Task: estimate the HISS result for DyYV2O8 in I-4m2 (remark: doubtful: it includes the strain energy of another functional's geometry).
Answer: mixing energy relative to YVO4 and DyVO4 in the I41/amd structure -0.557 meV/atom